Simulation summary

At the r²SCAN level, a Zn atom (bonded to 4 O; 3.69 Å from the defect) at an O vacancy (charge +2; the missing O was bonded to 1 In and 3 Zn; nearest metals In at 2.1 Å, Zn at 2.3 Å, Zn at 2.7 Å, Zn at 3.1 Å and Zn at 3.2 Å) in non-crystalline In-Zn oxide of metal composition In:Zn = 1:3 (remark: not checked against measurements; a learned potential made the glass; without the cell's charged background, about 0.2 eV higher per unit of positive charge; with the core hole its sign may differ) shows an initial-state Zn 1s binding energy relative to the average for zinc in the defect-free film of 0.53 eV and an initial-state zinc 1s core-electron binding energy minus that of the same atom without the defect of 0.40 eV.
According to r²SCAN, a Zn atom (bonded to 4 O; 2.91 Å from the defect) at interstitial H (charge -1; as a hydroxyl; nearest metals Zn at 2.4 Å, In at 2.7 Å, In at 2.8 Å, Zn at 2.9 Å and In at 2.9 Å) in amorphous InGaZnO4 of low density (4.75 g/cm³) (remark: not checked against measurements; a learned potential made the glass; metals trap two of the electrons, and in HSE06 such forms are almost never as stable as charge +1; includes a lasting rearrangement of the glass; without the cell's charged background, about 0.2 eV higher per unit of positive charge; with the core hole its sign may differ) has an initial-state Zn 1s binding energy relative to the average for zinc in the defect-free film of 0.61 eV and an initial-state zinc 1s core-electron binding energy minus that of the same atom without the defect of 0.48 eV.
According to r²SCAN, a Zn atom (bonded to 4 O; 3.68 Å from the defect) at an O vacancy holding one H (charge +1; as H on metal; the missing O was bonded to 2 In and 2 Zn; nearest metals Zn at 2.0 Å, In at 2.2 Å, Zn at 2.2 Å, In at 2.3 Å and Ga at 3.7 Å) in amorphous 5:1:6 indium-gallium-zinc oxide (remark: not checked against measurements; a learned potential made the glass; without the cell's charged background, about 0.2 eV higher per unit of positive charge; with the core hole its sign may differ) has an initial-state Zn 1s binding energy relative to the average for zinc in the defect-free film of 0.23 eV and an initial-state zinc 1s core-electron binding energy minus that of the same atom without the defect of 0.05 eV.
At the r²SCAN level, a Zn atom (bonded to 4 O; 2.15 Å from the defect) at an O vacancy (charge +2; the missing O was bonded to 2 Ga and 2 Zn; nearest metals Zn at 1.6 Å, Zn at 2.1 Å, Ga at 2.4 Å, Ga at 2.9 Å and Zn at 3.1 Å) in non-crystalline Ga-Zn oxide of metal composition Ga:Zn = 1:2 (remark: not checked against measurements; a learned potential made the glass; includes a lasting rearrangement of the glass; without the cell's charged background, about 0.2 eV higher per unit of positive charge; with the core hole its sign may differ) shows an initial-state Zn 1s binding energy relative to the average for zinc in the defect-free film of 0.22 eV and an initial-state zinc 1s core-electron binding energy minus that of the same atom without the defect of -0.11 eV.
At the r²SCAN level, a Zn atom (bonded to 4 O; 3.72 Å from the defect) (the higher in shift of 2 such) at an O vacancy holding two H (charge +2; as one H on metal and a hydroxyl; the missing O was bonded to 2 Ga and 1 Zn; nearest metals Ga at 1.4 Å, Zn at 1.9 Å, Ga at 2.3 Å, Zn at 3.6 Å and Zn at 3.6 Å) in amorphous Ga-Zn oxide (Ga:Zn = 1:5) (remark: not checked against measurements; a learned potential made the glass; includes a lasting rearrangement of the glass; without the cell's charged background, about 0.2 eV higher per unit of positive charge; with the core hole its sign may differ) shows an initial-state Zn 1s binding energy relative to the average for zinc in the defect-free film of 0.09 eV and an initial-state zinc 1s core-electron binding energy minus that of the same atom without the defect of -0.07 eV.
At the r²SCAN level, a Zn atom (neighbours O at 1.98, 2.02 and 2.08 Å; H at 1.59 Å; nearest metal Ga at 2.78 Å; 1.59 Å from the defect) at an O vacancy holding two H (charge 0; as two H on metals; the missing O was bonded to 2 In, 1 Ga and 1 Zn; nearest metals Zn at 1.9 Å, In at 2.2 Å, Ga at 2.3 Å, In at 2.6 Å and Zn at 3.1 Å) in amorphous 2:1:2 indium-gallium-zinc oxide (remark: not checked against measurements; a learned potential made the glass; includes a lasting rearrangement of the glass; with the core hole its sign may differ) shows an initial-state Zn 1s binding energy relative to the average for zinc in the defect-free film of 1.11 eV and an initial-state zinc 1s core-electron binding energy minus that of the same atom without the defect of 0.71 eV.
According to r²SCAN, a Zn atom (bonded to 4 O; 2.92 Å from the defect) at interstitial H (charge -1; as H on metal; nearest metals In at 1.8 Å, In at 1.9 Å, Zn at 2.2 Å, Zn at 2.9 Å and Zn at 3.2 Å) in amorphous 1:1:2 indium-gallium-zinc oxide (remark: not checked against measurements; a learned potential made the glass; usually not the lowest form at this charge; includes a lasting rearrangement of the glass; without the cell's charged background, about 0.2 eV higher per unit of positive charge; with the core hole its sign may differ) has an initial-state Zn 1s binding energy relative to the average for zinc in the defect-free film of -0.22 eV and an initial-state zinc 1s core-electron binding energy minus that of the same atom without the defect of -0.14 eV.
At the r²SCAN level, a Zn atom (bonded to 4 O; 3.36 Å from the defect) at an O vacancy (charge +2; the missing O was bonded to 1 In, 1 Ga and 1 Zn; nearest metals In at 2.2 Å, Zn at 2.3 Å, Ga at 2.8 Å, Zn at 3.1 Å and Zn at 3.4 Å) in amorphous 1:1:4 indium-gallium-zinc oxide (remark: not checked against measurements; a learned potential made the glass; without the cell's charged background, about 0.2 eV higher per unit of positive charge; with the core hole its sign may differ) shows an initial-state Zn 1s binding energy relative to the average for zinc in the defect-free film of 0.38 eV and an initial-state zinc 1s core-electron binding energy minus that of the same atom without the defect of 0.06 eV.
According to r²SCAN, a Zn atom (bonded to 4 O; to 5 O without the defect; 3.65 Å from the defect) at an O vacancy (charge 0; the missing O was bonded to 2 Ga and 1 Zn; nearest metals Ga at 1.5 Å, Ga at 1.8 Å, Zn at 2.7 Å, Ga at 3.4 Å and Zn at 3.5 Å) in amorphous 1:3:2 indium-gallium-zinc oxide (remark: not checked against measurements; a learned potential made the glass; with the core hole its sign may differ) has an initial-state Zn 1s binding energy relative to the average for zinc in the defect-free film of 0.29 eV and an initial-state zinc 1s core-electron binding energy minus that of the same atom without the defect of 0.26 eV.
At the r²SCAN level, a Zn atom (bonded to 4 O; 3.21 Å from the defect) at an O vacancy (charge 0; the missing O was bonded to 1 In and 2 Zn; nearest metals Zn at 1.6 Å, Zn at 1.7 Å, In at 1.9 Å, Zn at 3.0 Å and Zn at 3.0 Å) in amorphous 1:3:6 indium-gallium-zinc oxide (remark: not checked against measurements; a learned potential made the glass; with the core hole its sign may differ) shows an initial-state Zn 1s binding energy relative to the average for zinc in the defect-free film of 0.25 eV and an initial-state zinc 1s core-electron binding energy minus that of the same atom without the defect of 0.07 eV.
At the r²SCAN level, a Zn atom (bonded to 4 O; 3.08 Å from the defect) at an O vacancy holding two H (charge 0; as two H on metals; the missing O was bonded to 3 In; nearest metals In at 2.0 Å, In at 2.2 Å, In at 2.3 Å, Ga at 3.0 Å and Zn at 3.1 Å) in amorphous 4:2:3 indium-gallium-zinc oxide (remark: not checked against measurements; a learned potential made the glass; with the core hole its sign may differ) shows an initial-state Zn 1s binding energy relative to the average for zinc in the defect-free film of -0.05 eV and an initial-state zinc 1s core-electron binding energy minus that of the same atom without the defect of 0.14 eV.
At the r²SCAN level, a Zn atom (with a share of the trapped electrons; neighbours O at 1.92, 2.00 and 2.18 Å; nearest metal Ga at 2.34 Å; 4.05 Å from the defect) at interstitial H (charge -1; as a hydroxyl; nearest metals Ga at 2.4 Å, In at 2.7 Å, In at 2.7 Å, In at 2.8 Å and In at 2.8 Å) in amorphous 2:1:1 indium-gallium-zinc oxide (remark: not checked against measurements; a learned potential made the glass; metals trap two of the electrons, and in HSE06 such forms are almost never as stable as charge +1; without the cell's charged background, about 0.2 eV higher per unit of positive charge; with the core hole its sign may differ) shows an initial-state Zn 1s binding energy relative to the average for zinc in the defect-free film of 0.52 eV and an initial-state zinc 1s core-electron binding energy minus that of the same atom without the defect of 0.57 eV.
According to r²SCAN, a Zn atom (bonded to 4 O; 2.58 Å from the defect) at interstitial H (charge -1; as a hydroxyl; nearest metals Zn at 2.4 Å, Zn at 2.4 Å, Zn at 2.6 Å, In at 2.6 Å and In at 2.7 Å) in amorphous 3:1:2 indium-gallium-zinc oxide (remark: not checked against measurements; a learned potential made the glass; it may ionize in a larger cell; metals trap two of the electrons, and in HSE06 such forms are almost never as stable as charge +1; without the cell's charged background, about 0.2 eV higher per unit of positive charge; with the core hole its sign may differ) has an initial-state Zn 1s binding energy relative to the average for zinc in the defect-free film of 0.37 eV and an initial-state zinc 1s core-electron binding energy minus that of the same atom without the defect of 0.22 eV.
At the r²SCAN level, a Zn atom (bonded to 4 O; 1.86 Å from the defect) at an O vacancy (charge +2; the missing O was bonded to 4 Zn; nearest metals Zn at 1.9 Å, Zn at 2.3 Å, Zn at 2.3 Å, Zn at 2.6 Å and Zn at 3.1 Å) in amorphous In-Zn oxide (In:Zn = 1:5) (remark: not checked against measurements; a learned potential made the glass; without the cell's charged background, about 0.2 eV higher per unit of positive charge; with the core hole its sign may differ) shows an initial-state Zn 1s binding energy relative to the average for zinc in the defect-free film of 0.29 eV and an initial-state zinc 1s core-electron binding energy minus that of the same atom without the defect of 0.11 eV.
According to r²SCAN, a Zn atom (neighbours O at 1.90, 1.97, 2.00, 2.17 and 2.40 Å; nearest metal Zn at 2.92 Å) in amorphous 3:1:1 indium-gallium-zinc oxide (defect-free, quenched sample 4) (remark: not checked against measurements; a learned potential made the glass) has an initial-state Zn 1s binding energy relative to the average for zinc in the defect-free film of -0.32 eV.
According to r²SCAN, a Zn atom (with a share of the trapped electrons; neighbours O at 2.01, 2.03 and 2.04 Å; nearest metal Zn at 2.71 Å; 4.76 Å from the defect) at interstitial H (charge -1; as a hydroxyl; nearest metals In at 2.6 Å, In at 2.7 Å, In at 2.7 Å, Zn at 2.9 Å and Zn at 3.1 Å) in amorphous In-Zn oxide (In:Zn = 1:1) (remark: not checked against measurements; a learned potential made the glass; metals trap two of the electrons, and in HSE06 such forms are almost never as stable as charge +1; includes a lasting rearrangement of the glass; without the cell's charged background, about 0.2 eV higher per unit of positive charge; with the core hole its sign may differ) has an initial-state Zn 1s binding energy relative to the average for zinc in the defect-free film of 1.05 eV and an initial-state zinc 1s core-electron binding energy minus that of the same atom without the defect of 1.21 eV.